Calculated properties

Task: estimate the HISS result for a P vacancy with added O near the interface of Al2O3 on In-terminated InP(001) (2.0 Å into the InP from interface 1, the upper cation-terminated (001) face of InP against Al2O3) (remark: one site in one model; shallow levels aren't counted; includes a wider rearrangement of the stack).
Answer: q(EF = E_VBM), InP 1 e and stable charge state for the Fermi level at the InP conduction band minimum -1 e